Simulation summary

interstitial H in amorphous Sn-Zn oxide (Sn:Zn = 1:2), charge -1, with H bonded to Zn at 1.71 Å, Zn at 1.72 Å, and 2.60 Å from the nearest O
functional: r2SCAN meta-GGA
remark: a learned potential made the glass; this method's wavenumbers just missed their lab check
top harmonic frequency among the H vibrations: 1566 1/cm
Q_B(H): -0.45 e

hydrogen interstitial (H_i) in amorphous In-Ga oxide with In:Ga = 1:5, charge -1, with H bonded to In at 1.76 Å, and 2.58 Å from the nearest O
functional: r2SCAN meta-GGA
remark: a learned potential made the glass; this method's wavenumbers just missed their lab check
top harmonic frequency among the H vibrations: 1657 1/cm
Q_B(H): -0.40 e

O vacancy occupied by a single H atom in amorphous In-Ga-Zn-O (In:Ga:Zn = 5:1:3), charge -1, with H bonded to In at 1.83 Å, and 2.63 Å from the nearest O
functional: r2SCAN meta-GGA
remark: a learned potential made the glass; this method's wavenumbers just missed their lab check
top harmonic frequency among the H vibrations: 1402 1/cm
Q_B(H): -0.45 e

single hydrogen atom at an oxygen vacancy site in a-Ga2O3, charge +1, with H bonded to Ga at 1.65 Å, Ga at 1.73 Å, and 2.40 Å from the nearest O
functional: r2SCAN meta-GGA
remark: a learned potential made the glass; this method's wavenumbers just missed their lab check
top harmonic frequency among the H vibrations: 1754 1/cm
Q_B(H): -0.49 e